{"formula": "BiGaO3", "sg": "Cm", "xc": "AM05", "volume [Å³/atom]": 13.0}
{"formula": "AlIn4P3Sb2", "sg": "Cm, #8", "xc": "PET-OMAD-S (machine-learned potential)", "volume [Å³/atom]": 27.5}
{"formula": "Be2Hg2STe3", "sg": "Pmm2, #25", "xc": "PET-OMAD-S+D3(BJ) (machine-learned potential)", "volume [Å³/atom]": 24.6}
{"formula": "AsCa4ClSSe", "sg": "I-4m2, #119", "case": "+1% uniaxial strain along [100]", "xc": "PBEsol", "volume [Å³/atom]": 24.5}
{"formula": "CHfN2Nb3", "sg": "Imm2, #44", "xc": "r²SCAN", "volume [Å³/atom]": 12.5}
{"formula": "Ta2Nb3V", "sg": "R-3m", "xc": "HSE06", "volume [Å³/atom]": 17.5}
{"formula": "Mo3Nb2Ta", "sg": "P4mm, #99", "xc": "HSE06", "volume [Å³/atom]": 16.5}
{"formula": "AsIn4P2Sb", "sg": "P-4m2, #115", "xc": "PET-OMat-S (machine-learned potential)", "volume [Å³/atom]": 29.6}
{"formula": "BaPtSnGe2", "sg": "I4mm", "xc": "BEEF-vdW", "volume [Å³/atom]": 24.5}
{"formula": "Cl2HK", "sg": "R-3m, #166", "xc": "r²SCAN", "volume [Å³/atom]": 30.7}
{"formula": "GeSiTi2Y2", "sg": "Imma, #74", "xc": "r²SCAN", "volume [Å³/atom]": 20.8}
{"formula": "LaPd2Sb2Sr", "sg": "P-3m1, #164", "xc": "vdW-DF", "volume [Å³/atom]": 28.0}